Computed values

At the r2SCAN level, Bi at the Si position in ordered Sn1.5Si1.5N4 (P-6, #174) (1 in 6) (remark: doubtful) shows a calculated max. energy gap near E_F of 0.328 eV.